First-principles data

At the r²SCAN+rVV10 level, amorphous Ta0.55Si0.45O2.275 (remark: a learned potential made the glass) shows a harmonic cV at 500 K of 0.460 J/g·K and a harmonic cV at 600 K of 0.483 J/g·K.

At the r²SCAN+rVV10 level, amorphous Ge0.3As0.07Te0.28S0.35 (remark: a learned potential made the glass; its conductivities tend to be high) shows a Cahill-Pohl minimum thermal conductivity at 300 K of 0.29 W/m-K, a high-T Cahill-Watson-Pohl minimum thermal conductivity of 0.30 W/m-K, a P-wave velocity VP of 2.46 km s⁻¹ and a vT of 1.35 km s⁻¹.

According to r²SCAN+rVV10, amorphous Nb47Ti47Si6 oxide (remark: a learned potential made the glass) has a dielectric constant (electronic part) of 4.92 and a static dielectric constant of 25.8.

According to r2SCAN, amorphous Ti78Ba22 oxide (remark: a learned potential made the glass) has a static dielectric constant of 23.041.